First-principles data

| compound | method | remark | result |
|---|---|---|---|
| interface of MgSe₀.₄₃₇₅S₀.₅₆₂₅ with ZnSe₀.₅₆₂₅S₀.₄₃₇₅, coherently strained to (001)-oriented ZnSe | HSE06 with spin–orbit coupling | - | Ec(ZnS₀.₄₃₇₅Se₀.₅₆₂₅) - Ec(MgS₀.₅₆₂₅Se₀.₄₃₇₅) -0.423 eV; Ev(MgS₀.₅₆₂₅Se₀.₄₃₇₅) - Ev(ZnS₀.₄₃₇₅Se₀.₅₆₂₅) -0.868 eV; computed band gap Eg of MgSe0.4375S0.5625 3.84 eV; computed band gap Eg of ZnSe0.5625S0.4375 2.55 eV |
| interface of InAs with AlSb₀.₇₅As₀.₂₅, coherently strained to (110)-oriented GaSb | HSE06 with spin–orbit coupling | - | Ec(AlAs₀.₂₅Sb₀.₇₅) - Ec(InAs) 1.32 eV; Ev(InAs) - Ev(AlAs₀.₂₅Sb₀.₇₅) -0.116 eV; computed band gap Eg of InAs 0.253 eV; computed band gap Eg of AlSb0.75As0.25 1.46 eV |
| GaAs/In0.75Ga0.25As0.3125P0.6875 on GaAs(001) | HSE06 with spin–orbit coupling | - | Ec(In₀.₇₅Ga₀.₂₅As₀.₃₁₂₅P₀.₆₈₇₅) - Ec(GaAs) -0.211 eV; Ev(GaAs) - Ev(In₀.₇₅Ga₀.₂₅As₀.₃₁₂₅P₀.₆₈₇₅) 0.124 eV; computed band gap Eg of GaAs 1.30 eV; computed band gap Eg of In₀.₇₅Ga₀.₂₅As₀.₃₁₂₅P₀.₆₈₇₅ 1.22 eV |
| interface of Cd₀.₅Zn₀.₅Se with Zn₀.₅₆₂₅Cd₀.₃₁₂₅Mg₀.₁₂₅S₀.₃₁₂₅Se₀.₄₃₇₅Te₀.₂₅, coherently strained to (001)-oriented InP | HSE06 with spin–orbit coupling | - | Ec(Zn₀.₅₆₂₅Cd₀.₃₁₂₅Mg₀.₁₂₅S₀.₃₁₂₅Se₀.₄₃₇₅Te₀.₂₅) - Ec(Zn₀.₅Cd₀.₅Se) 0.302 eV; Ev(Zn₀.₅Cd₀.₅Se) - Ev(Zn₀.₅₆₂₅Cd₀.₃₁₂₅Mg₀.₁₂₅S₀.₃₁₂₅Se₀.₄₃₇₅Te₀.₂₅) -0.206 eV; computed band gap Eg of Cd0.5Zn0.5Se 1.75 eV; computed band gap Eg of Zn₀.₅₆₂₅Cd₀.₃₁₂₅Mg₀.₁₂₅S₀.₃₁₂₅Se₀.₄₃₇₅Te₀.₂₅ 1.85 eV |
| interface of β-AlGa₀.₅In₀.₅O₃ with β-In₀.₅Al₀.₅GaO₃, coherently strained to (010)-oriented β-Al₀.₂₅In₀.₅Ga₁.₂₅O₃ | a dielectric-dependent hybrid with spin–orbit coupling | - | Ec(β-In0.5Al0.5GaO3) - Ec(β-AlGa0.5In0.5O3) -0.165 eV; computed band gap Eg of β-AlGa0.5In0.5O3 5.04 eV; computed band gap Eg of β-In0.5Al0.5GaO3 4.66 eV |
| interface of GaAs₀.₆₈₇₅P₀.₁₈₇₅Sb₀.₁₂₅ with Ge₀.₈₇₅Si₀.₁₂₅, coherently strained to (110)-oriented Ge | HSE06 with spin–orbit coupling | this method failed a lab check: barrier for electrons | Ec(Si₀.₁₂₅Ge₀.₈₇₅) - Ec(GaAs₀.₆₈₇₅P₀.₁₈₇₅Sb₀.₁₂₅) -0.106 eV |
| interface of Cd₀.₁₂₅Mg₀.₈₇₅S₀.₆₂₅Se₀.₃₇₅ with InP, coherently strained to (110)-oriented InP | HSE06 with spin–orbit coupling | this method failed a lab check: barrier for electrons | Ec(InP) - Ec(Cd₀.₁₂₅Mg₀.₈₇₅S₀.₆₂₅Se₀.₃₇₅) -0.584 eV |
| interface of Ga₀.₆₈₇₅In₀.₃₁₂₅As with In₀.₇₅Al₀.₁₂₅Ga₀.₁₂₅As₀.₀₆₂₅P₀.₉₃₇₅, coherently strained to (001)-oriented InP | HSE06 with spin–orbit coupling | - | Ec(In₀.₇₅Al₀.₁₂₅Ga₀.₁₂₅As₀.₀₆₂₅P₀.₉₃₇₅) - Ec(In₀.₃₁₂₅Ga₀.₆₈₇₅As) 0.433 eV; Ev(In₀.₃₁₂₅Ga₀.₆₈₇₅As) - Ev(In₀.₇₅Al₀.₁₂₅Ga₀.₁₂₅As₀.₀₆₂₅P₀.₉₃₇₅) 0.456 eV; computed band gap Eg of Ga0.6875In0.3125As 0.589 eV; computed band gap Eg of In₀.₇₅Al₀.₁₂₅Ga₀.₁₂₅As₀.₀₆₂₅P₀.₉₃₇₅ 1.48 eV |
| interface of AlAs with Ga₀.₈₇₅In₀.₁₂₅As, coherently strained to (001)-oriented GaAs | HSE06 with spin–orbit coupling | - | Ec(In₀.₁₂₅Ga₀.₈₇₅As) - Ec(AlAs) -0.246 eV; Ev(AlAs) - Ev(In₀.₁₂₅Ga₀.₈₇₅As) -0.636 eV; computed band gap Eg of AlAs 1.97 eV; computed band gap Eg of Ga0.875In0.125As 1.09 eV |
| In0.25Al0.75As/Al0.75Ga0.25As on In0.75Ga0.25P(110) | HSE06 with spin–orbit coupling | - | Ec(Al₀.₇₅Ga₀.₂₅As) - Ec(In₀.₂₅Al₀.₇₅As) 0.00878 eV; Ev(In₀.₂₅Al₀.₇₅As) - Ev(Al₀.₇₅Ga₀.₂₅As) -0.0510 eV; computed band gap Eg of In₀.₂₅Al₀.₇₅As 1.94 eV; computed band gap Eg of Al₀.₇₅Ga₀.₂₅As 1.90 eV |
| interface of Ga₀.₅In₀.₅P with In₀.₃₁₂₅Al₀.₁₂₅Ga₀.₅₆₂₅As₀.₆₂₅P₀.₃₇₅, coherently strained to (001)-oriented GaAs | HSE06 with spin–orbit coupling | - | Ec(In₀.₃₁₂₅Al₀.₁₂₅Ga₀.₅₆₂₅As₀.₆₂₅P₀.₃₇₅) - Ec(In₀.₅Ga₀.₅P) -0.116 eV; Ev(In₀.₅Ga₀.₅P) - Ev(In₀.₃₁₂₅Al₀.₁₂₅Ga₀.₅₆₂₅As₀.₆₂₅P₀.₃₇₅) -0.322 eV; computed band gap Eg of Ga0.5In0.5P 1.94 eV; computed band gap Eg of In₀.₃₁₂₅Al₀.₁₂₅Ga₀.₅₆₂₅As₀.₆₂₅P₀.₃₇₅ 1.50 eV |
| interface of Ga₀.₈₁₂₅In₀.₁₈₇₅Sb with In₀.₂₅Al₀.₇₅As₀.₁₂₅Sb₀.₈₇₅, coherently strained to (001)-oriented InAs₀.₈₇₅Sb₀.₁₂₅ | HSE06 with spin–orbit coupling | - | Ec(In₀.₂₅Al₀.₇₅As₀.₁₂₅Sb₀.₈₇₅) - Ec(In₀.₁₈₇₅Ga₀.₈₁₂₅Sb) 0.632 eV; Ev(In₀.₁₈₇₅Ga₀.₈₁₂₅Sb) - Ev(In₀.₂₅Al₀.₇₅As₀.₁₂₅Sb₀.₈₇₅) 0.391 eV; computed band gap Eg of Ga0.8125In0.1875Sb 0.404 eV; computed band gap Eg of In₀.₂₅Al₀.₇₅As₀.₁₂₅Sb₀.₈₇₅ 1.43 eV |
| interface of Hg₀.₀₆₂₅Zn₀.₁₈₇₅Mg₀.₇₅Se with CdS, coherently strained to (001)-oriented InP | HSE06 with spin–orbit coupling | - | Ec(CdS) - Ec(Hg₀.₀₆₂₅Zn₀.₁₈₇₅Mg₀.₇₅Se) -0.789 eV; Ev(Hg₀.₀₆₂₅Zn₀.₁₈₇₅Mg₀.₇₅Se) - Ev(CdS) 0.0982 eV; computed band gap Eg of Hg₀.₀₆₂₅Zn₀.₁₈₇₅Mg₀.₇₅Se 2.78 eV; computed band gap Eg of CdS 2.09 eV |
| interface of PbSnO₃ with BaTi₀.₇₅Sn₀.₂₅O₃, coherently strained to (001)-oriented PbSnO₃ | a dielectric-dependent hybrid with spin–orbit coupling | this method failed a lab check: barrier for electrons | Ec(BaSn₀.₂₅Ti₀.₇₅O₃) - Ec(PbSnO₃) -0.155 eV |
| Al0.3125Ga0.6875As/In0.25Ga0.75As on GaAs(001) | HSE06 with spin–orbit coupling | - | Ec(In₀.₂₅Ga₀.₇₅As) - Ec(Al₀.₃₁₂₅Ga₀.₆₈₇₅As) -0.487 eV; Ev(Al₀.₃₁₂₅Ga₀.₆₈₇₅As) - Ev(In₀.₂₅Ga₀.₇₅As) -0.281 eV; computed band gap Eg of Al₀.₃₁₂₅Ga₀.₆₈₇₅As 1.72 eV; computed band gap Eg of In₀.₂₅Ga₀.₇₅As 0.950 eV |
| In0.75Al0.1875Ga0.0625As0.75Sb0.25/GaSb on GaSb(001) | HSE06 with spin–orbit coupling | - | Ec(GaSb) - Ec(In₀.₇₅Al₀.₁₈₇₅Ga₀.₀₆₂₅As₀.₇₅Sb₀.₂₅) 0.604 eV; Ev(In₀.₇₅Al₀.₁₈₇₅Ga₀.₀₆₂₅As₀.₇₅Sb₀.₂₅) - Ev(GaSb) -0.446 eV; computed band gap Eg of In₀.₇₅Al₀.₁₈₇₅Ga₀.₀₆₂₅As₀.₇₅Sb₀.₂₅ 0.431 eV; computed band gap Eg of GaSb 0.589 eV |
| interface of Ga₀.₆₂₅In₀.₃₇₅Sb with Al₀.₆₂₅In₀.₃₇₅Sb, coherently strained to (001)-oriented In₀.₂₅Al₀.₇₅Sb | HSE06 with spin–orbit coupling | - | Ec(In₀.₃₇₅Al₀.₆₂₅Sb) - Ec(In₀.₃₇₅Ga₀.₆₂₅Sb) 0.727 eV; Ev(In₀.₃₇₅Ga₀.₆₂₅Sb) - Ev(In₀.₃₇₅Al₀.₆₂₅Sb) 0.264 eV; computed band gap Eg of Ga0.625In0.375Sb 0.257 eV; computed band gap Eg of Al0.625In0.375Sb 1.25 eV |
| interface of Cd₀.₄₃₇₅Hg₀.₅₆₂₅S with Cd₀.₈₇₅Zn₀.₁₂₅S, coherently strained to (001)-oriented InP | HSE06 with spin–orbit coupling | - | Ec(Zn₀.₁₂₅Cd₀.₈₇₅S) - Ec(Hg₀.₅₆₂₅Cd₀.₄₃₇₅S) 0.744 eV; Ev(Hg₀.₅₆₂₅Cd₀.₄₃₇₅S) - Ev(Zn₀.₁₂₅Cd₀.₈₇₅S) 0.333 eV; computed band gap Eg of Cd0.4375Hg0.5625S 1.04 eV; computed band gap Eg of Cd0.875Zn0.125S 2.12 eV |
| interface of β-Al₁.₅In₀.₂₅Ga₀.₂₅O₃ with β-AlGaO₃, coherently strained to (001)-oriented β-AlGaO₃ | a dielectric-dependent hybrid with spin–orbit coupling | - | Ec(β-AlGaO₃) - Ec(β-Al₁.₅In₀.₂₅Ga₀.₂₅O₃) 0.0703 eV; computed band gap Eg of β-Al₁.₅In₀.₂₅Ga₀.₂₅O₃ 6.37 eV; computed band gap Eg of β-AlGaO₃ 6.35 eV |
| interface of KNbO₃ with AgTaO₃, coherently strained to (001)-oriented AgTaO₃ | a dielectric-dependent hybrid with spin–orbit coupling | this method failed a lab check: barrier for electrons | Ec(AgTaO₃) - Ec(KNbO₃) 0.858 eV |
| interface of Al₀.₁₂₅In₀.₈₇₅P with InP₀.₁₈₇₅As₀.₈₁₂₅, coherently strained to (110)-oriented InP | HSE06 with spin–orbit coupling | - | Ec(InAs₀.₈₁₂₅P₀.₁₈₇₅) - Ec(In₀.₈₇₅Al₀.₁₂₅P) -0.429 eV; Ev(In₀.₈₇₅Al₀.₁₂₅P) - Ev(InAs₀.₈₁₂₅P₀.₁₈₇₅) -0.567 eV; computed band gap Eg of Al0.125In0.875P 1.54 eV; computed band gap Eg of InP0.1875As0.8125 0.541 eV |
| interface of GaP₀.₁₂₅As₀.₈₇₅ with Al₀.₆₈₇₅Ga₀.₃₁₂₅As₀.₁₂₅P₀.₈₇₅, coherently strained to (001)-oriented GaAs | HSE06 with spin–orbit coupling | - | Ec(Al₀.₆₈₇₅Ga₀.₃₁₂₅As₀.₁₂₅P₀.₈₇₅) - Ec(GaAs₀.₈₇₅P₀.₁₂₅) -0.200 eV; Ev(GaAs₀.₈₇₅P₀.₁₂₅) - Ev(Al₀.₆₈₇₅Ga₀.₃₁₂₅As₀.₁₂₅P₀.₈₇₅) 0.632 eV; computed band gap Eg of GaP0.125As0.875 1.40 eV; computed band gap Eg of Al₀.₆₈₇₅Ga₀.₃₁₂₅As₀.₁₂₅P₀.₈₇₅ 1.83 eV |
| interface of AlSb₀.₉₃₇₅P₀.₀₆₂₅ with GaSb, coherently strained to (001)-oriented GaSb | HSE06 with spin–orbit coupling | - | Ec(GaSb) - Ec(AlP₀.₀₆₂₅Sb₀.₉₃₇₅) -0.402 eV; Ev(AlP₀.₀₆₂₅Sb₀.₉₃₇₅) - Ev(GaSb) -0.500 eV; computed band gap Eg of AlSb0.9375P0.0625 1.49 eV; computed band gap Eg of GaSb 0.589 eV |
| K0.5Na0.5TaO3/SrSnO3 on LaScO3(001) | a dielectric-dependent hybrid with spin–orbit coupling | this method failed a lab check: barrier for electrons | Ec(SrSnO₃) - Ec(K₀.₅Na₀.₅TaO₃) -0.00517 eV |